Ir4Rh2Co2Al7Ga [Cm], middle pair
functional: PBEsol
remark: doubtful: the cell, or its vacuum, may be too small for this result
interaction energy of the pair (negative for attraction): 0.022 eV

Al5GeIn6P10Sb2 [#156], pair in the middle configuration
functional: LDA
remark: doubtful: it includes the strain energy of another functional's geometry
interaction energy of the pair (negative for attraction): 0.121 eV

Mg6PSe5 [R3m], far pair
functional: LDA
remark: doubtful: it includes the strain energy of another functional's geometry
interaction energy of the pair (negative for attraction): -0.058 eV

WTiMo2Se7S [P1], middle pair
functional: HSE06+D3(BJ)
remark: doubtful: it includes the strain energy of another functional's geometry
interaction energy of the pair (negative for attraction): 0.083 eV